Task: estimate the HSE06 hybrid DFT result for rhombohedral SrMgBiI (space group R-3m).
Answer: calculated bandgap energy 1.85 eV

Q: What does r2SCAN meta-GGA give for cubic In24Sn5 (space group I-43m)?
A: The calculated bandgap energy is 0.00 eV.

Task: estimate the HSE06 hybrid DFT result for tetragonal Cs2VOF5 (space group I4mm).
Answer: calculated bandgap energy 4.95 eV

Q: What does HSE06 hybrid DFT give for NaLi2TiF8 (space group P2/m)?
A: The calculated bandgap energy is 4.12 eV.

Task: estimate the HSE06 hybrid DFT result for triclinic Y14Ge4O29F5 (space group P1).
Answer: calculated bandgap energy 2.09 eV

Q: What does HSE06 hybrid DFT give for orthorhombic CsMnZr6I14 (space group Cmce)?
A: The calculated bandgap energy is 1.62 eV.

Q: What does HSE06 hybrid DFT give for monoclinic FeP4O12 (space group P2_1)?
A: The calculated bandgap energy is 1.41 eV.

Task: estimate the HSE06 hybrid DFT result for Mg4MnSe5 (space group I-4).
Answer: calculated bandgap energy 3.35 eV

Q: What does HSE06 hybrid DFT give for Ca2PaPuO8 (space group Cmmm)?
A: The calculated bandgap energy is 2.48 eV.

Q: What does HSE06 hybrid DFT give for monoclinic K2WO2(P2O7) (space group C2/c)?
A: The calculated bandgap energy is 5.52 eV.

Task: estimate the r2SCAN meta-GGA result for Ca2Pd4Al3 (space group Cmce).
Answer: calculated bandgap energy 0.00 eV

Q: What does HSE06 hybrid DFT give for monoclinic C8H17N5O5Zn (space group C2)?
A: The calculated bandgap energy is 6.06 eV.

Task: estimate the r2SCAN meta-GGA result for orthorhombic Co13Zn3 (space group Amm2).
Answer: calculated bandgap energy 0.00 eV

Task: estimate the HSE06 hybrid DFT result for orthorhombic SrCaMnS3 (space group Cmcm).
Answer: calculated bandgap energy 2.94 eV

Q: What does GW (G0W0@r2SCAN) give for rhombohedral FeF3 (space group R-3c)?
A: The calculated bandgap energy is 5.55 eV.

Q: What does r2SCAN+rVV10 give for cubic Cs2NaSmBr6 (space group Fm-3m) (remark: 4f levels left out)?
A: The calculated bandgap energy is 4.64 eV.

Q: What does r2SCAN meta-GGA give for orthorhombic SiO2 (space group Cmce)?
A: The calculated bandgap energy is 6.12 eV.
Measurements on SiO2 (amorphous, fused silica) find a band gap of 9.0 eV (298 K).

Q: What does HSE06 hybrid DFT give for triclinic Li2PuSnBr8 (space group P-1)?
A: The calculated bandgap energy is 0.91 eV.

Task: estimate the HSE06 hybrid DFT result for orthorhombic Li5CrCl8 (space group Cmmm).
Answer: calculated bandgap energy 4.19 eV

Task: estimate the r2SCAN meta-GGA result for tetragonal La8PtGe5 (space group I-4).
Answer: calculated bandgap energy 0.00 eV

Task: estimate the GW (G0W0@r2SCAN) result for orthorhombic CdSiN2 (space group Pna2_1).
Answer: calculated bandgap energy 3.02 eV

Q: What does r2SCAN meta-GGA give for orthorhombic LiYHfS4 (space group Imma)?
A: The calculated bandgap energy is 1.70 eV.

Task: estimate the r2SCAN+rVV10 result for monoclinic Ag3ZrI2Cl6 (space group C2/m).
Answer: calculated bandgap energy 0.00 eV

Q: What does HSE06 hybrid DFT give for ScIr3Si7 (space group R-3c)?
A: The calculated bandgap energy is 0.00 eV.

Task: estimate the HSE06 hybrid DFT result for BiTiSbO6 (space group P-31c).
Answer: calculated bandgap energy 2.97 eV

Q: What does GW (G0W0@r2SCAN) give for titanite-type CaGe2O5 (space group C2/c)?
A: The calculated bandgap energy is 5.49 eV.

Q: What does r2SCAN+U give for VF3 (space group C2/c)?
A: The calculated bandgap energy is 1.27 eV.

Task: estimate the HSE06 hybrid DFT result for orthorhombic MgFeCrO4 (space group Imma).
Answer: calculated bandgap energy 2.74 eV

Q: What does HSE06 hybrid DFT give for rhombohedral Na3Ag3W2O6F6 (space group R-3)?
A: The calculated bandgap energy is 4.02 eV.

Q: What does HSE06 hybrid DFT give for Sr8Ni3N8 (space group C2/m)?
A: The calculated bandgap energy is 1.38 eV.

Task: estimate the HSE06 hybrid DFT result for tetragonal Ra2Ca2Sb2O (space group I4/mmm).
Answer: calculated bandgap energy 1.00 eV

Q: What does r2SCAN+rVV10 give for Rb2KCaBr5 (space group Immm)?
A: The calculated bandgap energy is 4.22 eV.